Simulation summary

When an unsupported 5-cation-layer ZrO2 (011) slab cleaved from the antipolar Pbca phase (orientation given in the axes of a 10.1 × 5.3 × 5.1 Å cell, both faces clean) is calculated with one-shot HSE06 on r2SCAN+rVV10 orbitals and geometries (remark: not checked against measurements; the k-mesh can miss a band edge), the electron affinity (from the bulk band edge, mean of both faces) is 2.00 eV.
When Fe on Zn's site at the inversion domain boundary of the type IDB* on (10-10) in ZnO [P63mc] (charge +1) is calculated with DFT-r2SCAN, the Bader charge of Fe (on the site nearest the fault plane) is 1.74 e, the distance from Fe to its nearest atom (on the site nearest the fault plane) is 1.892 Å, the Bader charge of Fe (far from the fault) is 1.74 e and the distance from Fe to its nearest atom (far from the fault) is 1.899 Å.
We ran rev-vdW-DF2 on adsorbed SiHI on Co/Si-terminated CoSi2(110) (remark: this method missed its lab check) and found that its formation energy (against SiH4(g), HI(g) and H2(g)) is -1.69 eV.
We ran RPBE on r2SCAN geometries on one impact of a neutral 12 eV H atom on bare Si(100), with buckled dimers (p(2×2)) (incident along the normal, aimed at a point 0.1 Å from the middle of the widest gap between the top atoms, on a line that passes 2.00 Å from Si 1.4 Å below the top and 0.10 Å from Si 2.7 Å below the top, slab at 0 K, at the moment of the greatest force on the projectile) (remark: not checked against measurements; one trajectory, not a mean) and found that its potential energy (relative to the slab at rest and the projectile far away) is 11.39 eV.
We ran PBE0-D3(BJ)//ωB97X-D3(BJ) on the gas-phase dissociative ionization e⁻ + ZrCl3(Me-amd) → ZrCl3 + Me-amd⁺ (rearranged) + 2 e⁻ (Me-amd: N,N'-dimethylacetamidinato) (remark: not checked against measurements) and found that its thermochemical threshold energy at 0 K is 12.83 eV.
We ran rev-vdW-DF2 on an ordered monolayer of the amine C6H7N (R-NH2 → RNH2*, R = phenyl) on unmodified tungsten (110) (packing density 4.04 molecules/nm², 2 per supercell) (remark: this kind of calculation missed its lab check) and found that its monolayer thickness (from the uncoated surface's top atom to the molecules', not counting H) is 4.8 Å.
We ran ωB97M-V//ωB97X-D3(BJ) on gaseous SiF(OMe)2 (name: fluorodimethoxosilicon) and found that its change in the cation's energy on relaxing from the neutral's geometry is -1.59 eV and its change in the anion's energy on relaxing from the neutral's geometry is -0.88 eV.
We ran harmonic transition-state theory on r2SCAN+rVV10//rev-vdW-DF2 on the reaction AlH2(Me-amd)* → AlH2* + Me-amd* on Rh(111) (Me-amd: N,N'-dimethylacetamidinate) (remark: the same calculation in rev-vdW-DF2 missed its lab check on barriers; a bond is so stretched that an adsorbate may be little more than its pieces; the slab's lower magnetic state isn't used) and found that its log10 of the forward rate constant in s⁻¹ (200 °C) is 2.5, its log10 of the forward rate constant in s⁻¹ (300 °C) is 3.8, its log10 of the forward rate constant in s⁻¹ (400 °C) is 4.7 and its log10 of the backward rate constant in s⁻¹ (300 °C, per site at unit coverages) is 11.2.
We ran scalar-relativistic Hartree-Fock on a pair of neutral Sr and Mo atoms in vacuum (lowest electronic state found, relative to the separated-atom limit) (remark: not checked against measurements) and found that its interaction energy (0.3 Å apart) is 9820.7 eV, its interaction energy (0.4 Å apart) is 4668.7 eV, its interaction energy (0.45 Å apart) is 3347.3 eV, its interaction energy (0.5 Å apart) is 2388.2 eV, its interaction energy (0.6 Å apart) is 1317.0 eV and its interaction energy (0.7 Å apart) is 793.3 eV.
We ran DFT-HSE06 on the vacancy–H complex (V_Si–H_i) in zinc-blende Si0.5Ge0.5 (an ordered alloy, charge -2, spin 1/2, about Cs symmetry, nucleus: Ge with 4 Si at 2.41 to 2.43 Å, 4.17 Å from the atom with the most spin, mean of 2 alike) (remark: the isotropic part lacks core polarization) and found that its isotropic ⁷³Ge hyperfine coupling a is -11.4 MHz and its axial ⁷³Ge hyperfine coupling b (A∥ = a + 2b) is -1.77 MHz.
When perovskite-phase CaTiO3 with Mg occupying 1 of the Ca sites in 8 formula units (stress-free, space group Pm) is calculated with DFT (LDA) (remark: not checked against measurements), the calculated band gap is 2.42 eV.
When an O atom (bonded to 1 In and 3 Zn; 3.54 Å from the defect) at an O vacancy holding one H (charge +1; as H on metal; the missing O was bonded to 2 In and 2 Zn; nearest metals Zn at 1.8 Å, Zn at 2.3 Å, In at 2.5 Å, In at 2.6 Å and Zn at 2.8 Å) in amorphous In-Zn-O with In:Zn = 1:3 is calculated with DFT-r2SCAN (remark: such values missed their lab check; a learned potential made the glass), the quadrupole coupling C_Q of ¹⁷O is -2.49 MHz and the field-gradient asymmetry η is 0.23.